Calculated properties

Compound, Symmetry, Case, Theory, Remark, Result
reaction N2H4* → 2 NH2* on Mo(321) precovered with 1.2 PhEt per nm², -, "1.67 nm² cell, PhEt: ethylbenzene", harmonic transition-state theory on r2SCAN+rVV10//rev-vdW-DF2, the same calculation in rev-vdW-DF2 missed its lab check on clean surfaces' barriers, "log10 of the forward rate constant in s⁻¹ (200 °C) 12.1; log10 of the forward rate constant in s⁻¹ (300 °C) 12.3; log10 of the forward rate constant in s⁻¹ (400 °C) 12.5; log10 of the backward rate constant in s⁻¹ (300 °C, per site at unit coverages) -22.4"
hydroxylated α-cristobalite SiO2(101) with 4.9 single silanols per nm², -, "reaction O-AlMe(OiPr)* + OH → O-Al(OH)(OiPr)* + Me (ligand's substitution by a radical; following O-H* + AlMe2(OiPr) → O-AlMe(OiPr)* + CH4; the grafted Al is bonded to one O and one OH of the surface), 1.63 nm² cell", ωB97M-V//r2SCAN+rVV10, not checked against measurements; a barrierless path may exist; the saddle may be that of another motion, transition-state energy (relative to the separated reactants) -1.29 eV; reverse barrier (from the adsorbed products) 0.94 eV
NH2O⁻ attack in aqueous solution that breaks the Si–Si bond of SiF2-Si on a (100)-type edge of a ten-atom silicon cage passivated with hydrogen, -, "3 further explicit waters, etchant at 1 mol/L, associative path", ωB97M-V/SMD//B3LYP-D4, this method missed its lab check; the change with temperature is unreliable, "Gibbs energy barrier at 80 °C (largest rise from the reactants or any minimum reached first) 35.1 kJ/mol; log10 of the Eyring rate per bond in s⁻¹ (80 °C, 1 mol/L of etchant) 7.7"
a single Hf adatom at an A step (with a square microfacet) of Ir(111), -, -, RPBE, the same calculation in r2SCAN+rVV10 missed its lab check on metal adatoms, "adsorption energy at the step's foot, from the free atom (negative if bound) -8.482 eV"
interstitial Sn in amorphous Ta50Si20N30, -, "relaxed from the largest voids, mean over sites", PBEsol on r2SCAN geometries, "the same calculation in r2SCAN missed its lab check; a learned potential made the glass; an estimate, as the glass settled further at some sites; single hops understate the barrier to diffusion", solution energy at the easiest hop's saddle (against bulk Sn) 3.57 eV
W(CO)6 adsorbed on bare rutile TiO2(110), -, "coverage 0.87 per nm², intact", r2SCAN+rVV10, -, net Bader charge on the adsorbate 0.03 e; vacuum level shift on adsorption -0.71 eV
4H-carborundum, "P63mc, #186", "Be_{C}, 4H polytype, charge +4, on the C site with 4 Si at 1.89 Å", DFT (r2SCAN), -, Bader charge of Si (mean over 2 atoms 2.0 Å from the defect's centre) 2.25 e; Bader charge of Si (one atom 2.1 Å from the defect's centre) 2.43 e; Bader charge of C (mean over 3 atoms 2.3 Å from the defect's centre) -2.92 e; Bader charge of Si (mean over 3 atoms 3.0 Å from the defect's centre) 2.74 e; Bader charge of Si (one atom 3.1 Å from the defect's centre) 2.42 e; Bader charge of C (mean over 3 atoms 3.2 Å from the defect's centre) -2.70 e
a single Ag adatom on Ru(0001) under 3% of biaxial compression, -, -, r2SCAN+rVV10, -, distance to the nearest Ru atom (at the easiest hop's saddle) 2.66 Å; height above the clean surface's outermost atom (at the easiest hop's saddle) 2.28 Å; Bader charge (at the easiest hop's saddle) 0.08 e; magnitude of its Hirshfeld spin moment (at the easiest hop's saddle) 0.00 μB
extra N atom at an interstitial site inside free-standing monolayer InSe, -, -, hybrid DFT (HSE06), "such sites, shapes and spins missed their lab check", "net spin moment (charge -1) 0.0 μB; distance from the N atom to its nearest neighbour, In (charge -1) 2.08 Å; Bader charge of the N atom (charge -1) -1.52 e"
P substituting for Si at the coincidence interface of Si-terminated CoSi2(111) with N-terminated wurtzite AlN(000-1), -, "substituting for Si 2.4 Å from the interface plane, one solute atom per 1.10 nm², matched at 9:13 surface cells, rotated by 13.9°, AlN strained by 0.7% and 0.7%", DFT (r2SCAN), "not checked against measurements; an idealized interface, with no sites tried inside the AlN", segregation energy from a substitutional site in bulk CoSi2 (negative if bound) -0.07 eV
rhombohedral BaTiO3, R3m, "Si on O's site, with the pure elements as reservoirs", hybrid DFT (HSE06), an unsure finite-size correction; not checked against measurements, formation energy with Fermi level in mid gap 2.82 eV; most stable charge with Fermi level in mid gap 6 e; formation energy with Fermi level at valence band top (charge +6) -9.66 eV
CH3CH2C_ads → CH3CHC_ads + H_ads on aluminum-terminated Ni2Al3(10-11), -, -, r2SCAN+rVV10//rev-vdW-DF2, not checked against measurements, reaction energy (each species adsorbed separately) 0.35 eV
sinoite (disilicon dinitride oxide), -, "B_{Si}–N_{O} complex, charge +1, spin 1/2, about C1 symmetry, nucleus: Si with 1 O at 1.60 Å and 3 N at 1.69 to 1.83 Å, 2.74 Å from the atom with the most spin", DD-PBE0 on HSE06 geometries, the isotropic part lacks core polarization, isotropic ²⁹Si hyperfine coupling a -31.7 MHz; axial ²⁹Si hyperfine coupling b (A∥ = a + 2b) -3.40 MHz
O vacancy in the interfacial region between an amorphous Al2O3 film and the ZnO(11-20) substrate, -, "3.8 Å into the ZnO from interface 1, at a site bonded to 4 Zn", HISS, one site in one model; the same calculation in HSE06 missed its lab check, effective correlation energy U (charge +1) -0.63 eV
gallium(III) phosphide (GaP), -, "S_{P}–V_{Ga} complex, charge 0, spin 1, about C3v symmetry, nucleus: P with 3 Ga at 2.34 to 2.36 Å, with the most spin, mean of 3 alike", DD-PBE0 on HSE06 geometries, -, net spin on the atom (in its Voronoi cell) 0.425 electrons
"GaS multilayer of 4 layers with stacking sequence AbbA, BccB, CbbC, BaaB", -, "sites lettered from the bottom, anions in capitals", HSE06 on r2SCAN+rVV10 geometries, not checked against measurements, mean electrostatic potential at layer 2's atoms minus layer 1's (from the bottom) 0.4 mV; mean electrostatic potential at layer 3's atoms minus layer 2's (from the bottom) 0.0 mV; mean electrostatic potential at layer 4's atoms minus layer 3's (from the bottom) -14.2 mV
(2×1)-reconstructed Si(100) surface with each dimer capped by one NH2 and one H and all NH2 on the same side of the row, -, "band of the Hf-N stretch of N bonded to two C and Hf (mixed with the rock of CH3 bonded to C; rock of CH3 bonded to N; the higher in wavenumber of 2 such; 2 modes per cell) at the reacting site after the step N-H* + Hf(NEtMe)4 → N-Hf(NEtMe)3* + HNEtMe, 1.2 nm² cell", rev-vdW-DF2, not checked against measurements; the product may have lower forms, "infrared intensity (per cell, field normal to the surface) 2.0 km/mol"
"AlSb (110) surface, otherwise clean", -, "reaction AsH3(g) + CH3* → AsH2* + CH4(g) (exchange with a surface group; the molecule's H atom bonds to the surface group's C atom, and the rest of the molecule stays on the surface) at a surface Al atom, a neighbouring Sb bears H, 1.61 nm² cell", rev-vdW-DF2//r2SCAN+rVV10, not checked against measurements, "adsorption energy before reaction (negative if bound) -0.72 eV; reaction energy (from the separated reactants to the separated products) -0.77 eV; reaction energy (from the separated reactants to the adsorbed products, before desorption) -0.95 eV; desorption energy of the gaseous product 0.18 eV"
"amorphous HfO2 with 6.7 OH per nm², then modified (added HCl: 0.8 per nm²)", -, "recoil ejection of H2O from the surface, kick along the outward normal to the group H2O as a whole, which has 1 O-Hf bond to the surface and whose O lies 0.73 Å below the highest atom, 1.19 nm² cell at 0 K, one trajectory after a recoil of 1.911 eV", r2SCAN molecular dynamics, "may be off, as the trajectory didn't conserve energy well; a learned potential made the glass", force pulling the H2O back (at 11.8 fs) 1.31 eV/Å; force pulling the H2O back (at 26.8 fs) 0.85 eV/Å; force pulling the H2O back (at 46.3 fs) 0.44 eV/Å; force pulling the H2O back (at 68.8 fs) 0.24 eV/Å; force pulling the H2O back (at 95.8 fs) 0.16 eV/Å; force pulling the H2O back (at 127.3 fs) 0.08 eV/Å
an intermediate of the gas-phase reaction RuCp2 + Si(OH)(OSiH3)3 → RuCp(OH) + Si(OSiH3)3(cyclo[CHCHCHCHCH]), -, "singlet, with both the old and the new bonds; second reactant: a molecular model of a lone silanol; surface modeled: silica", PW6B95-D3(BJ)//ωB97X-D3(BJ), not checked against measurements, enthalpy at 298 K relative to the separated reactants 195.9 kJ/mol
monoclinic zirconium oxide, -, "Ca_{Zr}–N_{O} complex, charge +3, at a 3-fold site of O, C1 symmetry, local vibrational mode: the 3rd highest of 3", RPBE at r2SCAN's lattice, "its lab check passed, but had no case like this; the structure may be metastable in r2SCAN", harmonic wavenumber 865 cm-1
a single Bi adatom on Au(100), -, -, transition-state theory on RPBE with r2SCAN+rVV10's prefactor, the same calculation in r2SCAN+rVV10 missed its lab check on barriers, rate per path of hopping in the easiest direction (25 °C) 0.27 s⁻¹; rate per path of hopping in the easiest direction (100 °C) 100 s⁻¹; rate per path of hopping in the easiest direction (250 °C) 85000 s⁻¹; rate per path of hopping in the easiest direction (400 °C) 3.6e+06 s⁻¹
Cl loss from SiH3Cl* to give SiH3* and Cl* on the Si-terminated (10-12) facet of TaSi2 already carrying 7.9 Br adatoms per nm², -, 1.53 nm² cell, r2SCAN+rVV10//rev-vdW-DF2, not checked against measurements; the surface itself rearranges; an adsorbed state may be short-lived; the layer rearranges into a lower form than its reference; the layer has a lower arrangement that the search missed; may include a further rebuilding of the surface, reaction energy (each species adsorbed separately) 1.18 eV
amorphous Ga-Zn oxide (Ga:Zn = 1:1), -, "O atom (bonded to 2 Ga and 1 Zn; 3.06 Å from the defect) at an O vacancy with one H 2.2 Å away (charge -1; as H on metal; the missing O was bonded to 1 Ga and 3 Zn; the metals nearest to the vacant site are Ga at 1.5 Å, Zn at 1.7 Å, Zn at 1.8 Å, Zn at 2.0 Å and Ga at 3.3 Å)", LAK on r2SCAN geometries, such values missed their lab check; a learned potential made the glass; metals trap two of the electrons, quadrupole coupling C_Q of ¹⁷O 4.77 MHz
c-boron nitride, -, "C_{B}–S_{N} complex, charge +1, spin 1/2, about C3v symmetry", r2SCAN on HSE06 geometries, -, net spin on all the B atoms 0.20 electrons; net spin on all the C atoms 0.49 electrons; net spin on all the N atoms 0.12 electrons; net spin on all the S atoms 0.19 electrons
MeOH adsorbed on bare rutile GeO2(110), -, "coverage 0.93 per nm², intact", HSE06-D3//r2SCAN+rVV10, depends on the slab's thickness, adsorption energy (negative if bound) -1.64 eV
"gas-phase abstraction (η6-ethylbenzene)(η4-1,3-butadiene)ruthenium + NH2 → Ru(cyclo[C(CH2CH2)CHCHCHCHCH])(CH2CHCHCH2) + NH3", -, PhEt: ethylbenzene, PW6B95-D3(BJ)//ωB97X-D3(BJ), the same calculation in ωB97M-V missed its lab check on transition metals' reaction enthalpies, reaction enthalpy at 298 K -25.8 kJ/mol
alpha-aluminium oxide, -, "Ge_{Al}–Mg_{Al} complex, charge +1, spin 1/2, about C1 symmetry, nucleus: Ge with 6 O at 1.86 to 1.95 Å, part of the defect, 4.0 Å from the atom with the most spin", hybrid DFT (HSE06), "HSE06, which gave the structure, may spread the hole too far; the isotropic part lacks core polarization", principal ⁷³Ge hyperfine value (smallest in size) 0.05 MHz; principal ⁷³Ge hyperfine value (middle in size) -0.05 MHz; principal ⁷³Ge hyperfine value (largest in size) 0.06 MHz
Cu(111)/wz-ZnO(0001)/Cu(111) heterostructure under short-circuit conditions, -, "8 cation planes thick, fcc Cu strained to fit the film, abrupt single-domain model", r2SCAN+rVV10, "not checked against measurements; sensitive to the k-mesh; a band edge is near the Fermi level in r2SCAN+rVV10, so carriers may spill into the film", electric displacement field in the film's middle 88.1 μC/cm²
MgO, Fm-3m, "Al on Mg's site next to B on Mg's site, charge +2, Cs symmetry, local vibrational mode: the 4th highest of 4", DFT (r2SCAN), -, "share of the mode's kinetic energy (on the defect's B) 0.55; share of the mode's kinetic energy (on an O 1.41 Å from the defect's B, the highest in share of 3 such) 0.08; share of the mode's kinetic energy (on an O 1.41 Å from the defect's B, the 2nd highest in share of 3 such) 0.08; share of the mode's kinetic energy (on an O 1.41 Å from the defect's B, the 3rd highest in share of 3 such) 0.08; angle of the motion from a ⟨111⟩ direction (for the defect's B) 0 degrees"
Al(C2H5)3* on Al/Ir-terminated IrAl(110) precovered with 6.8 Cl*/nm², -, 1.02 nm² cell, rev-vdW-DF2, an adsorbed state may be short-lived; it may split as it lands, net Bader charge on the adsorbate 0.52 e; work function change on adsorption -0.53 eV; highest harmonic wavenumber of the adsorbate 3049 cm-1
the gas-phase reaction Si(OCH3)3(CH2CH2CH3) + Si(OH)(OSiH3)3 → Si(OH)(OCH3)2(CH2CH2CH3) + Si(OCH3)(OSiH3)3, -, second reactant: a molecular model of a lone silanol; surface modeled: silica, ωB97M-V on a saddle from the learned potential OrbMol-v2, not checked against measurements; DFT didn't confirm this saddle, "transition-state electronic energy relative to the separated reactants (singlet path, step 2 of 2) 21.5 kJ/mol"